Computed values

At the r2SCAN+D3(BJ) level, Cu2CdPbSeS3 [P1, No. 1] shows a density of states within about 0.2 eV of the Fermi level of 0.288 states/eV per atom.
At the DFT (PBEsol) level, VNbWRu3 [P4mm] (on the lattice of TaNbWRu3) shows a density of states within about 0.2 eV of the Fermi level of 0.977 states/eV per atom.
According to DFT (PBEsol), Gd4PtHg2Ga [Pmmm, No. 47] (-2.25% uniaxial strain along [010], other dimensions held) has a density of states within about 0.2 eV of the Fermi level of 0.815 states/eV per atom, a spin polarisation near the Fermi level of 2.44 %, a largest spin moment on one atom of 7.028 μB, an energy relative to the unstrained cell of 3.412 meV/atom and a uniaxial stress, positive in tension of -2.214 GPa.
According to DFT (PBEsol), Hg4ZnSe5 [R-3m, No. 166] has a density of states within about 0.2 eV of the Fermi level of 0.414 states/eV per atom.
At the HSE06 hybrid DFT level, Ru2NiAl2 [I4mm, No. 107] shows a density of states within about 0.2 eV of the Fermi level of 0.499 states/eV per atom.
According to DFT (PBEsol), TaAg3 [I4/mmm, No. 139] (on the lattice of TaPd3) has a density of states within about 0.2 eV of the Fermi level of 0.699 states/eV per atom, a mean Fermi velocity of 3.470 10⁵ m/s, a shear modulus (Hill average) of 52.90 GPa, a Young's modulus (Hill average) of 149.1 GPa, an elastic constant C11 of 313.4 GPa and an elastic constant C12 of 299.6 GPa.
According to rev-vdW-DF2, MoTiSSe3 [Pm, No. 6] has a density of states within about 0.2 eV of the Fermi level of 0.585 states/eV per atom.
According to WC, Ba2IrZnO6 [Fm-3m] has a density of states within about 0.2 eV of the Fermi level of 0.453 states/eV per atom, a spin polarisation near the Fermi level of 25.26 % and a largest spin moment on one atom of 1.170 μB.
At the MS2 level, BaCuTe2 [P4/nmm, No. 129] shows a density of states within about 0.2 eV of the Fermi level of 0.222 states/eV per atom.
At the DFT (PBEsol) level, USb (uranium monoantimonide) [Fm-3m, No. 225] shows a density of states within about 0.2 eV of the Fermi level of 3.700 states/eV per atom, a mean Fermi velocity of 0.896 10⁵ m/s, a spin polarisation near the Fermi level of 86.12 %, an elastic constant C11 of 205.9 GPa, an elastic constant C12 of 16.19 GPa and an elastic constant C44 of -8.29 GPa.
At the MS-PBEl level, Pt4Te [P-421c, No. 114] (remark: doubtful: the average over energy may be far from the value at the Fermi level itself, and can even change the other way) shows a density of states within about 0.2 eV of the Fermi level of 0.517 states/eV per atom.
According to DFT (PBEsol), LaNi2Ga [P63/mmc, No. 194] has a density of states within about 0.2 eV of the Fermi level of 0.731 states/eV per atom.
According to DFT (PBEsol), Pt2Cu2Ga [R-3m, No. 166] has a density of states within about 0.2 eV of the Fermi level of 0.563 states/eV per atom, a shear modulus (Hill average) of 57.61 GPa, a Young's modulus (Hill average) of 157.1 GPa, an elastic constant C11 of 292.6 GPa, an elastic constant C12 of 164.3 GPa and an elastic constant C13 of 126.4 GPa.
At the DFT-LDA level, YZn4Ga2 [Cmmm, No. 65] (at 5 GPa) shows a density of states within about 0.2 eV of the Fermi level of 0.281 states/eV per atom.
According to r2SCAN meta-GGA, SrAg2Al3 [P6/mmm, No. 191] has a density of states within about 0.2 eV of the Fermi level of 0.250 states/eV per atom, a shear modulus (Hill average) of 50.25 GPa, a Young's modulus (Hill average) of 123.5 GPa, an elastic constant C11 of 132.7 GPa, an elastic constant C12 of 40.71 GPa and an elastic constant C13 of 44.78 GPa.
According to r2SCAN meta-GGA, Ru2AgSn4 [R-3m, No. 166] has a density of states within about 0.2 eV of the Fermi level of 0.532 states/eV per atom.
At the DFT-LDA level, Zr2V2Ge3 [C2/m, No. 12] shows a density of states within about 0.2 eV of the Fermi level of 0.546 states/eV per atom.
At the DFT (PBEsol) level, ZrNb3WN5 [Imm2, No. 44] shows a density of states within about 0.2 eV of the Fermi level of 0.319 states/eV per atom.
According to MS-PBEl, Y2ScIrGa3Sn2 [Amm2, No. 38] has a density of states within about 0.2 eV of the Fermi level of 0.316 states/eV per atom.
According to r2SCAN meta-GGA, Sc4BiSe3 [Pmmm, No. 47] (+2.4% uniaxial strain along [010], other dimensions held) has a density of states within about 0.2 eV of the Fermi level of 0.578 states/eV per atom, an energy relative to the unstrained cell of 6.377 meV/atom and a uniaxial stress, positive in tension of 3.707 GPa.
At the WC level, Zn4BiSe2Cl [I4/mmm, No. 139] shows a density of states within about 0.2 eV of the Fermi level of 0.351 states/eV per atom.
According to SCAN+rVV10, Cr2AsTe6 [P-31m] has a density of states within about 0.2 eV of the Fermi level of 0.498 states/eV per atom, a spin polarisation near the Fermi level of 1.27 % and a largest spin moment on one atom of 2.978 μB.
According to HSE06 hybrid DFT, VMnPd6 [P4/mmm, No. 123] has a density of states within about 0.2 eV of the Fermi level of 0.501 states/eV per atom, a spin polarisation near the Fermi level of -44.84 % and a largest spin moment on one atom of 4.497 μB.
According to DFT (PBEsol), HfNi7 [P-6m2, No. 187] has a density of states within about 0.2 eV of the Fermi level of 1.545 states/eV per atom and a largest spin moment on one atom of 0.322 μB.